DFT results

We ran GGA-PBE on Pb3ZrTi2O9 in Cmm2 (+4.5% shear strain between [010] and [100]) and found that its mean distance to the nearest neighbour is 2.015 Å, its shortest distance from Pb to its first shell of neighbours is 2.473 Å and its longest distance from Pb to its first shell of neighbours is 2.906 Å.
We ran GGA-PBE on CuAu-I Ga0.5Al0.5As (ε_biax = -1.5% in the (001) plane, all other strains zero) and found that its mean distance to the nearest neighbour is 2.459 Å, its shortest distance from As to its first shell of neighbours is 2.457 Å and its longest distance from As to its first shell of neighbours is 2.466 Å.